First-principles data

formula & symmetry & method & remark & ΔE_mix vs. P43212 Ge and P43212 Si [meV/atom] \\
\hline
ordered Si0.5Ge0.5 & P21, #4 & AM05 & doubtful: it includes the strain energy of another functional's geometry & 31.91 \\